First-principles data

optB86b-vdW on r²SCAN geometries predicts that migration of the Mo interstitial in ditantalum nitride (space group P-31m, No. 162) (remark: not checked against measurements; a lower, disordered structure isn't counted) has an activation energy for migration within the (001) plane of 0.79 eV, a migration energy for three-dimensional diffusion of 0.99 eV and an E_sol of Mo at the highest saddle point (μ_Mo = E_bulk) of 8.86 eV. RPBE gives the Si vacancy in Ru2Si (space group Pnma, No. 62) (remark: the same calculation in r2SCAN missed its lab check on diffusion in compounds; its lowest form is Ru vacancy plus Ru on Si's site) a migration barrier along the a axis of 2.59 eV, a Qa (E_f + Em), stoichiometric crystal at 300 °C of 4.71 eV, an energy of the saddle point for a-axis diffusion above the unreconstructed defect configuration of 2.11 eV, a migration barrier along b of 1.88 eV, a total diffusion barrier along the b axis including defect formation, at stoichiometry and 300 °C of 4.00 eV and a migration barrier along the b axis relative to the lowest metastable state on the path of 1.53 eV. DFT-r2SCAN predicts that diffusion of the Ni self-interstitial along the (110) twin boundary in MnP-type NiSi (remark: not checked against measurements; a path might leave an antisite behind) has an energy barrier to migration along [1-10] of 1.32 eV, a lowest-direction migration energy relative to bulk of -0.78 eV and a migration barrier in the easiest direction minus the bulk's, plus the segregation energy of -0.90 eV. DFT-PBEsol predicts that diffusion of the Al vacancy along the metastable form of the coincidence interface of NiAl(110) with N-terminated wurtzite AlN(000-1) (matched at 8:11 surface cells, rotated by 12.4°, AlN strained by 3.7% and -2.7%) (remark: the same calculation in r2SCAN missed its lab check; an idealized interface; the clean interface may be only metastable) has an energy barrier to migration along [001] of 2.71 eV, an energy barrier to migration along [1-10] of 2.44 eV, a lowest-direction migration energy relative to bulk of 0.54 eV and a migration barrier in the easiest direction minus the bulk's, plus the segregation energy of -0.80 eV. DFT-HSE06 gives F migration by the interstitial mechanism in cubic Sc2O3 (space group Ia-3) (path: the lowest for long-range travel, charge -1) (remark: not checked against measurements) an activation energy for migration of 2.11 eV, an activation volume for migration (positive when the barrier increases with pressure) of 1.2 Å3, a strain derivative of the migration barrier for biaxial strain in the (001) plane (tensile positive), minimum over orientations of -64 meV/%, a rate of change of the diffusion barrier with equibiaxial tensile strain in the (001) plane, highest value over orientations of 70 meV/%, a (∂Em/∂ε)_min over orientations, uniaxial stress along [110], tension positive of -24 meV/% and a (∂Em/∂ε)_max over orientations, uniaxial stress along [110], tension positive of 31 meV/%. RPBE on r²SCAN geometries predicts that migration of the Ru interstitial in iridium oxide (space group P4_2/mnm, No. 136) (remark: not checked against measurements) has an activation energy for migration in the [001] direction of 0.08 eV, a migration energy for three-dimensional diffusion of 1.38 eV and an E_sol of Ru at the highest saddle point (μ_Ru = E_bulk) of 4.84 eV. DFT-PBEsol predicts that diffusion of the Al self-interstitial in bulk CoAl (remark: the same calculation in r2SCAN missed its lab check; the defect's lowest form includes an antisite, and might come apart; a path might leave an antisite behind; not relaxed in its magnetic state) has a diffusion barrier of 0.70 eV. RPBE gives Ag migration by the vacancy mechanism in alpha-Ti (space group P63/mmc) (path: the lowest for long-range travel within one plane, on Ti's site, paired with a vacancy of Ti) an activation energy for migration of 0.66 eV. DFT-r2SCAN predicts that the Si vacancy in pentatitanium trisilicide (space group P6_3/mcm, No. 193) (remark: this method missed its lab check on diffusion in compounds; uses lower magnetic states in which it wasn't relaxed) has a migration energy Em (∥ c) of 2.32 eV and an activation enthalpy for diffusion parallel to c, ΔHf + ΔHm, at stoichiometry and 300 °C of 4.46 eV. DFT-PBEsol predicts that diffusion of the Si self-interstitial in bulk tetragonal WSi2 (remark: the same calculation in r2SCAN missed its lab check) has a diffusion barrier of 0.43 eV. DFT-r2SCAN predicts that Ni migration by the interstitial mechanism in ZrB2 (space group P6/mmm) (remark: not checked against measurements) has an activation energy for migration within the (001) plane of 1.76 eV, a migration energy for three-dimensional diffusion of 2.01 eV, an E_int − E_min, with E_int for the true interstitial and E_min for the lowest-energy form, on a host site of 1.37 eV and a diffusion barrier between interstitial sites, excluding paths that rest on a host atom's site of 0.39 eV. HSE06 on r²SCAN geometries gives Al migration by the vacancy mechanism in NbC (space group Fm-3m) (on Nb's site, paired with a vacancy of Nb) (remark: not checked against measurements; a hybrid on so coarse a k-mesh is unreliable in a metal; activation energies built on it missed their lab check) a migration energy for three-dimensional diffusion of 4.55 eV. DFT-r2SCAN gives vacancy-mediated Co diffusion in nickel monoaluminide (space group Pm-3m, No. 221) (occupying the Al lattice site, associated with a missing Al atom) (remark: not checked against measurements; an upper bound; activation energies built on it missed their lab check) a migration energy for three-dimensional diffusion of 2.19 eV and a highest transition-state energy among the impurity hops, referenced to the ground-state impurity–vacancy complex of 1.25 eV. DFT-HSE06 predicts that migration of the Mn interstitial in zinc-blende gallium arsenide (path: the lowest for long-range travel, charge +2) has an activation energy for migration of 0.76 eV. RPBE gives F migration by the vacancy mechanism in θ-TaN (space group P-6m2) (path: the lowest for long-range travel within one plane, on N's site, paired with a vacancy of N) (remark: a doubtful electronic state; not checked against measurements) an activation energy for migration of 3.11 eV. DFT-r2SCAN predicts that diffusion of the Al vacancy along the Σ5 (310)[001] symmetric tilt grain boundary in L12 Al3Sc (remark: not checked against measurements) has an energy barrier to migration along [001] of 0.89 eV, an energy barrier to migration along [1-30] of 1.61 eV, a lowest-direction migration energy relative to bulk of -0.16 eV and a migration barrier in the easiest direction minus the bulk's, plus the segregation energy of -1.27 eV. DFT-r2SCAN gives vacancy-assisted diffusion of substitutional Ga on Cu sites in fcc copper (path: the lowest for long-range travel) an activation energy for migration of 0.82 eV. DFT-PBEsol predicts that a vacancy on the bcc Mo(321) surface (bulk-truncated surface) (remark: the same calculation in r2SCAN missed its lab check on pure metals' adatoms) has a migration energy barrier in the [-111] direction of 1.06 eV and a defect formation energy plus migration barrier in the [-111] direction of 1.63 eV. RPBE on r²SCAN geometries gives migration of the Cu interstitial in Ta4N3 (space group I4/mmm, No. 139) (chemically ordered alloy) (remark: not checked against measurements; a lower path may be missing) an activation energy for migration within the (001) plane of 4.02 eV, an upper bound on the 3D migration barrier of 4.24 eV and an E_sol of Cu at the highest saddle point (μ_Cu = E_bulk) of 7.37 eV. DFT-r2SCAN predicts that migration of the As interstitial in cubic yttrium oxide (space group Ia-3, No. 206) (path: the lowest for long-range travel, charge -1) (remark: not checked against measurements) has an activation energy for migration of 1.14 eV. DFT-PBEsol predicts that the Sc vacancy on Al/Sc-terminated C15 Al2Sc(110) (most stable termination, unreconstructed) (remark: the same calculation in r2SCAN missed its lab check on pure metals' adatoms; this ideal face wouldn't be stable in equilibrium) has a migration energy barrier in the [-110] direction of 1.02 eV and an activation energy Q for [-110] diffusion, formation plus migration, at exact stoichiometry and 300 °C of 1.57 eV. RPBE on r²SCAN geometries gives vacancy-mediated Ta diffusion in ditungsten nitride (space group I4_1/amd, No. 141) (occupying the W lattice site, associated with a missing W atom) (remark: not checked against measurements; may be off by 1 eV or more, as the host rearranges round the W vacancy; the host's order may not be its lowest; a lower path may be missing; activation energies built on it missed their lab check) an activation energy for migration in the [100] direction of 5.52 eV, an upper bound on the 3D migration barrier of 6.23 eV and a highest transition-state energy among the impurity hops, referenced to the ground-state impurity–vacancy complex of 5.25 eV. PBEsol on r²SCAN geometries gives vacancy-mediated Ru diffusion in tungsten carbide (space group P-6m2, No. 187) (occupying the W lattice site, associated with a missing W atom) (remark: not checked against measurements; activation energies built on it missed their lab check) an activation energy for migration within the (001) plane of 4.30 eV, an upper bound on the 3D migration barrier of 4.31 eV and a highest transition-state energy among the impurity hops, referenced to the ground-state impurity–vacancy complex of 4.31 eV. DFT-PBEsol predicts that the Al adatom on Al/V-terminated D022 Al3V(112) (ideal cut) (remark: the same calculation in r2SCAN missed its lab check on pure metals' adatoms; the saddle point is unconfirmed; uses lower magnetic states in which it wasn't relaxed; this ideal face wouldn't be stable in equilibrium) has a migration energy barrier in the [11-1] direction of 0.43 eV, an activation energy Q for [11-1] diffusion, formation plus migration, at exact stoichiometry and 300 °C of 1.10 eV, an Em (⊥ [11-1]) of 0.54 eV, an activation energy for diffusion perpendicular to [11-1] (formation + migration), stoichiometric crystal at 300 °C of 1.21 eV and a transition-state energy above the lowest-lying metastable state on the migration path across [11-1] of 0.49 eV.